Calculated properties

[hybrid DFT (HSE06)] AuGa (11-20) (No. 194), 7.7 Å film: work function = 4.29 eV
[DFT (r2SCAN)] RhAsTe, (001) film, about 12 Å thick, with Sb for the outermost As: ionization potential = 4.92 eV
[HSE12] BaF6RbRh (No. 216): calculated max. energy gap near E_F = 5.479 eV, calculated E_LUMO − E_HOMO = 5.479 eV
[DFT-PBEsol] Mg2O6TiZr (No. 146): calculated VBM–CBM gap = 3.69 eV
[r2SCAN+D3(BJ)-ATM] GeHfO4 (No. 88), substitutional H impurity at the O site, 1 in 16: net magnetic moment of the simulation cell (spin only) = 1 Bohr magnetons, maximum site-projected spin moment = 0.174 Bohr magnetons
[MS0] Ca2Pd3Si (R-3m): density of states N(E) averaged over approximately E_F ± 0.4 eV = 0.344 states/eV per atom
[DFT (r2SCAN)] Zr4RuPd (P4/mmm), neutral Zr vacancy (13-fold site), 24-atom cell: average nearest-neighbor outward relaxation at the defect site = -0.018 Å, maximum atomic displacement in the host lattice = 0.286 Å
[hybrid DFT (HSE06)] HgPt (110) (No. 123), 16.8 Å film: work function = 4.65 eV
[hybrid DFT (HSE06)] H6LiRb2Rh (11-20) (No. 164), 8.9 Å film: calculated minimum vertical band gap = 3.568 eV
[DFT (r2SCAN)] AlN2RuTi4 (11-20) (No. 187), 4.4 Å film: work function = 3.70 eV
[rev-vdW-DF2] Nb2GaC MAX phase (P63/mmc), Fe substituting for Ga, 12.5% Fe (remark: doubtful): net magnetic moment of the simulation cell (spin only) = 2.326 Bohr magnetons
[DD-r2SCANH] Cu2In2S6Si (No. 9), neutral In-site vacancy (site 1 of 2), 44-atom cell: calculated E_LUMO − E_HOMO = 0.000 eV, net magnetic moment of the simulation cell (spin only) = 1 Bohr magnetons, maximum site-projected spin moment = 0.264 Bohr magnetons
[DFT (r2SCAN)] Ir4RuW5 (101) (No. 123), 10.9 Å film: mean nearest-neighbor separation = 2.641 Å, vertical distance between the film's topmost and bottommost nuclei = 10.09 Å, minimum atomic pair distance r_min = 2.537 Å
[MS-B86bl] AgCl6Na2Pb (No. 146), substitutional S impurity at the Cl site (site 2 of 2), 1 in 24: density of states N(E) averaged over approximately E_F ± 0.4 eV = 0.279 states/eV per atom
[DFT (r2SCAN)] MgLaSn (I4/mmm), neutral La vacancy, 30-atom cell, from the pure elements: ΔE_f = 3.51 eV
[evGW@r2SCAN] F6GaLiTl2 (No. 164), neutral F-site vacancy, 30-atom cell: calculated max. energy gap near E_F = 3.753 eV, calculated E_LUMO − E_HOMO = 3.497 eV
[PET-OMat-S (machine-learned potential)] C3Nb2V2 (001) (No. 12), 5.0 Å film: surface formation energy = 2.02 J/m²
[hybrid DFT (HSE06)] GaIr2MoRh4 (No. 123): density of states N(E) averaged over approximately E_F ± 0.4 eV = 0.418 states/eV per atom, Voigt–Reuss–Hill shear modulus = 163.6 GPa, Young's modulus (Voigt–Reuss–Hill average) = 415.3 GPa, elastic stiffness constant C11 = 544.9 GPa, elastic stiffness constant C12 = 132.7 GPa, elastic stiffness constant C13 = 212.4 GPa
[hybrid DFT (HSE06)] YCuO3 (Pbcm), N substituting for O (next to 2 Cu), 1 in 24: length of lattice vector a = 3.740 Å, b-axis length = 12.29 Å, lattice parameter c = 5.268 Å, average of the 2 shortest interatomic distances from the doping site = 1.816 Å, ΔV/V (per-atom volumes) = 0.597 %
[r2SCAN+D3(BJ)-ATM+SOC] Ga2Pt2ScZn2 (No. 166), neutral Zn-on-Sc antisite, 28-atom cell, from the pure elements (remark: doubtful: it includes the strain energy of another functional's geometry): ΔE_f = 2.42 eV
[DFT-PBEsol] Al2BiO8Sb (No. 65) (remark: without LO-TO splitting): maximum zone-center phonon frequency (no LO-TO splitting) = 756 cm^-1
[vdW-DF-C09] Hf8Sn (100) (No. 139), 14.2 Å film: calculated VBM–CBM gap = 0.00 eV
[TASK] Hf2Mg3N6Ti (100) (No. 12), 19.8 Å film: electron affinity (EA) = 1.91 eV
[HISS] Co6Al7Ga (Pm) (remark: doubtful: it includes the strain energy of another functional's geometry): energy of mixing ΔE_mix (reference states: Co3Ga4 and Co3Al4, both in space group R-3m) = -9.646 meV/atom